1. Ru$_{2}$PtNi (space group P4mm): r²SCAN bulk resistivity at room temperature 14.0 μΩ cm
2. TiRuNiZn (space group Pmmm): r²SCAN bulk resistivity at room temperature 13.6 μΩ cm
3. MgHfZn2 (space group Fm-3m): GGA-PBEsol bulk resistivity at room temperature 12.0 μΩ cm
4. Ti2MoAlC2 (space group P63mc): r²SCAN bulk resistivity at room temperature 42.8 μΩ cm
5. LiRuIn$_{2}$ (space group Fm$\bar{3}$m): GGA-PBEsol bulk resistivity at room temperature 10.2 μΩ cm
6. YScIn6 (space group P4/mmm): GGA-PBEsol bulk resistivity at room temperature 19.5 μΩ cm
7. TiMoGeSi$_{3}$ (space group C2): r²SCAN bulk resistivity at room temperature 34.2 μΩ cm
8. YPt$_{2}$Cu (space group I4/mmm): r²SCAN bulk resistivity at room temperature 10.3 μΩ cm
9. LaNiZnAl (space group R3m): r²SCAN bulk resistivity at room temperature 64.9 μΩ cm
10. Ni2CuGa (space group I-4m2): GGA-PBEsol bulk resistivity at room temperature 6.7 μΩ cm
11. Ru$_{5}$Ir (space group P$\bar{6}$2m): r²SCAN bulk resistivity at room temperature 8.6 μΩ cm
12. Mo$_{2}$W$_{3}$C$_{5}$ (space group Amm2), lattice parameters set to Ta$_{2}$W$_{3}$C$_{5}$ values: GGA-PBEsol bulk resistivity at room temperature 11.8 μΩ cm
13. Y$_{2}$HfIn$_{3}$ (space group P4/mmm), lattice parameters set to Sc$_{2}$HfIn$_{3}$ values: GGA-PBEsol bulk resistivity at room temperature 23.7 μΩ cm
14. HfVTi$_{2}$N$_{4}$ (space group Pmm2): r²SCAN bulk resistivity at room temperature 54.8 μΩ cm
15. In (space group I4/mmm), uniaxial strain ε = +1.6% along [110]: r²SCAN bulk resistivity at room temperature 10.8 μΩ cm; vs expt.: unstrained In (tetragonal, In type, I4/mmm): resistivity = 8 μΩ cm
16. Ti$_{2}$O (space group Pnnm): r²SCAN bulk resistivity at room temperature 25.6 μΩ cm